A Ga atom (bonded to 5 O; to 4 O without the defect; 2.58 Å from the defect) at interstitial H (charge -1; as a hydroxyl; nearest metals Ga at 2.5 Å, Ga at 2.5 Å, Ga at 2.6 Å, Ga at 2.6 Å and Ga at 2.9 Å) in amorphous In-Ga oxide (In:Ga = 1:5) was studied in r2SCAN (remark: such values missed their lab check; a learned potential made the glass; metals trap two of the electrons, and in HSE06 such forms are almost never as stable as charge +1; includes a lasting rearrangement of the glass), where its ⁷¹Ga quadrupolar coupling constant C_Q equals -16.4 MHz and its quadrupole asymmetry parameter η equals 0.26.
A Ga atom (neighbours O at 1.82, 1.84 and 1.85 Å; H at 1.62 Å; nearest metal Ga at 3.11 Å; 1.62 Å from the defect) at an O vacancy holding one H (charge -1; as H on metal; the missing O was bonded to 3 Ga; nearest metals Ga at 1.8 Å, Ga at 1.8 Å, Ga at 2.5 Å, Ga at 3.4 Å and Ga at 3.7 Å) in amorphous ternary oxide containing gallium and zinc in a mole ratio of 5 to 1 was studied in LAK on r2SCAN geometries (remark: such values missed their lab check; a learned potential made the glass; metals trap two of the electrons), where its ⁷¹Ga quadrupolar coupling constant C_Q equals -12.2 MHz and its quadrupole asymmetry parameter η equals 0.39.
A Ga atom (bonded to 4 O; 3.66 Å from the defect) at an O vacancy (charge 0; the missing O was bonded to 2 Ga and 1 Zn; nearest metals Ga at 1.6 Å, Zn at 1.7 Å, Ga at 2.2 Å, Ga at 2.6 Å and In at 3.3 Å) in amorphous InGaZnO_x (In/Ga/Zn molar ratio 1/4/1) was studied in HSE06 on r2SCAN geometries (remark: such values missed their lab check; a learned potential made the glass), where its ⁷¹Ga quadrupolar coupling constant C_Q equals 11.5 MHz.